Simulation summary

formula  symmetry  case  theory  solution energy of Ge on the Ir site [eV]  solution energy of Ge on the Ir site at saturation [eV]  ΔV per Ge-for-Ir substitution [Å^3]  binding energy E_bind of the Ge–vacancy pair (Ge on the Ir sublattice) [eV]
orthorhombic NiIr2  Immm, #71  dilute Ge dopant  r2SCAN  -0.18  0.67  -0.1  0.12